Simulation summary

Sc2ZrN3 (Immm) was studied in r²SCAN+rVV10, where its average volume per atom equals 12 Å³/atom.
ZnBeSi2N4 (Pc) was studied in DFT (r2SCAN), where its average volume per atom equals 9 Å³/atom.